{"compound": "half-Heusler AlLiGe", "method": "DFT (r2SCAN)", "root-mean-square displacement of Li along one axis at 298 K [Å]": 0.120, "root-mean-square displacement of Al along one axis at 298 K [Å]": 0.084, "root-mean-square displacement of Ge along one axis at 298 K [Å]": 0.079}
{"compound": "Sr2GeTe2S2", "space_group": "P21/m", "method": "r²SCAN+rVV10", "root-mean-square displacement of Sr along one axis at 298 K [Å]": 0.121, "root-mean-square displacement of Ge along one axis at 298 K [Å]": 0.101, "root-mean-square displacement of Te along one axis at 298 K [Å]": 0.136, "root-mean-square displacement of S along one axis at 298 K [Å]": 0.110}
{"compound": "In4S3", "space_group": "Pnnm", "method": "r²SCAN+rVV10", "root-mean-square displacement of In along one axis at 298 K [Å]": 0.142, "root-mean-square displacement of S along one axis at 298 K [Å]": 0.121}
{"compound": "TaY3O7", "space_group": "C2221", "method": "DFT (r2SCAN)", "root-mean-square displacement of Y along one axis at 298 K [Å]": 0.071, "root-mean-square displacement of Ta along one axis at 298 K [Å]": 0.058, "root-mean-square displacement of O along one axis at 298 K [Å]": 0.090}
{"compound": "Mg4NF5", "space_group": "C2/m", "method": "DFT (r2SCAN)", "root-mean-square displacement of Mg along one axis at 298 K [Å]": 0.085, "root-mean-square displacement of N along one axis at 298 K [Å]": 0.076, "root-mean-square displacement of F along one axis at 298 K [Å]": 0.104}
{"compound": "Ca8N4S", "space_group": "F-43m", "method": "DFT (r2SCAN)", "root-mean-square displacement of Ca along one axis at 298 K [Å]": 0.104, "root-mean-square displacement of N along one axis at 298 K [Å]": 0.104, "root-mean-square displacement of S along one axis at 298 K [Å]": 0.122}
{"compound": "CuYF6", "space_group": "R-3", "method": "DFT (r2SCAN)", "root-mean-square displacement of Y along one axis at 298 K [Å]": 0.094, "root-mean-square displacement of Cu along one axis at 298 K [Å]": 0.084, "root-mean-square displacement of F along one axis at 298 K [Å]": 0.128}
{"compound": "SnAl2O4F2", "space_group": "Pnma", "method": "DFT (r2SCAN)", "root-mean-square displacement of Al along one axis at 298 K [Å]": 0.065, "root-mean-square displacement of Sn along one axis at 298 K [Å]": 0.062, "root-mean-square displacement of O along one axis at 298 K [Å]": 0.075, "root-mean-square displacement of F along one axis at 298 K [Å]": 0.090}
{"compound": "NbK3S4", "space_group": "Pnma", "method": "r²SCAN+rVV10", "root-mean-square displacement of K along one axis at 298 K [Å]": 0.173, "root-mean-square displacement of Nb along one axis at 298 K [Å]": 0.121, "root-mean-square displacement of S along one axis at 298 K [Å]": 0.158}
{"compound": "cadmium(II) chromate", "space_group": "Cmcm", "method": "DFT (r2SCAN)", "root-mean-square displacement of Cd along one axis at 298 K [Å]": 0.102, "root-mean-square displacement of Cr along one axis at 298 K [Å]": 0.091, "root-mean-square displacement of O along one axis at 298 K [Å]": 0.120}
{"compound": "MgCu2O4", "space_group": "I41/amd", "method": "DFT (r2SCAN)", "root-mean-square displacement of Cu along one axis at 298 K [Å]": 0.081, "root-mean-square displacement of Mg along one axis at 298 K [Å]": 0.090, "root-mean-square displacement of O along one axis at 298 K [Å]": 0.094}
{"compound": "HfMgBi2O6", "space_group": "R3", "method": "DFT (r2SCAN)", "root-mean-square displacement of Bi along one axis at 298 K [Å]": 0.088, "root-mean-square displacement of Mg along one axis at 298 K [Å]": 0.082, "root-mean-square displacement of Hf along one axis at 298 K [Å]": 0.074, "root-mean-square displacement of O along one axis at 298 K [Å]": 0.093}
{"compound": "VTiO3", "space_group": "R-3", "method": "r²SCAN+U", "root-mean-square displacement of Ti along one axis at 298 K [Å]": 0.062, "root-mean-square displacement of V along one axis at 298 K [Å]": 0.061, "root-mean-square displacement of O along one axis at 298 K [Å]": 0.071}
{"compound": "barium polonide", "space_group": "Fm-3m", "method": "r²SCAN+rVV10", "root-mean-square displacement of Ba along one axis at 298 K [Å]": 0.119, "root-mean-square displacement of Po along one axis at 298 K [Å]": 0.119}
{"compound": "Cu2MnGeTe4", "space_group": "I-42m", "method": "r²SCAN+rVV10", "root-mean-square displacement of Cu along one axis at 298 K [Å]": 0.136, "root-mean-square displacement of Mn along one axis at 298 K [Å]": 0.129, "root-mean-square displacement of Ge along one axis at 298 K [Å]": 0.107, "root-mean-square displacement of Te along one axis at 298 K [Å]": 0.112}
{"compound": "YCuSe2", "space_group": "C2/m", "method": "DFT (r2SCAN)", "root-mean-square displacement of Y along one axis at 298 K [Å]": 0.091, "root-mean-square displacement of Cu along one axis at 298 K [Å]": 0.120, "root-mean-square displacement of Se along one axis at 298 K [Å]": 0.091}
{"compound": "Sr5BaO6", "space_group": "C2/m", "method": "DFT (r2SCAN)", "root-mean-square displacement of Ba along one axis at 298 K [Å]": 0.083, "root-mean-square displacement of Sr along one axis at 298 K [Å]": 0.081, "root-mean-square displacement of O along one axis at 298 K [Å]": 0.093}
{"compound": "Al2Ru3La5", "space_group": "I213", "method": "DFT (r2SCAN)", "root-mean-square displacement of La along one axis at 298 K [Å]": 0.107, "root-mean-square displacement of Ru along one axis at 298 K [Å]": 0.115, "root-mean-square displacement of Al along one axis at 298 K [Å]": 0.100}
{"compound": "L12 CrPt3", "space_group": "Pm-3m", "method": "DFT (r2SCAN)", "root-mean-square displacement of Cr along one axis at 298 K [Å]": 0.069, "root-mean-square displacement of Pt along one axis at 298 K [Å]": 0.065}
{"compound": "SrPd2Si2", "space_group": "I4/mmm", "method": "DFT (r2SCAN)", "root-mean-square displacement of Sr along one axis at 298 K [Å]": 0.083, "root-mean-square displacement of Pd along one axis at 298 K [Å]": 0.093, "root-mean-square displacement of Si along one axis at 298 K [Å]": 0.087}
{"compound": "SnSeS", "space_group": "P63mc", "method": "r²SCAN+rVV10", "root-mean-square displacement of Sn along one axis at 298 K [Å]": 0.110, "root-mean-square displacement of Se along one axis at 298 K [Å]": 0.109, "root-mean-square displacement of S along one axis at 298 K [Å]": 0.108}
{"compound": "CrNaF6", "space_group": "Pnma", "method": "r²SCAN+U", "root-mean-square displacement of Na along one axis at 298 K [Å]": 0.146, "root-mean-square displacement of Cr along one axis at 298 K [Å]": 0.125, "root-mean-square displacement of F along one axis at 298 K [Å]": 0.175}
{"compound": "eringaite (calcium scandium silicate)", "method": "DFT (r2SCAN)", "root-mean-square displacement of Ca along one axis at 298 K [Å]": 0.076, "root-mean-square displacement of Sc along one axis at 298 K [Å]": 0.062, "root-mean-square displacement of Si along one axis at 298 K [Å]": 0.058, "root-mean-square displacement of O along one axis at 298 K [Å]": 0.072}
{"compound": "RuFeHfGe", "space_group": "F-43m", "method": "DFT (r2SCAN)", "root-mean-square displacement of Hf along one axis at 298 K [Å]": 0.053, "root-mean-square displacement of Fe along one axis at 298 K [Å]": 0.061, "root-mean-square displacement of Ru along one axis at 298 K [Å]": 0.054, "root-mean-square displacement of Ge along one axis at 298 K [Å]": 0.064}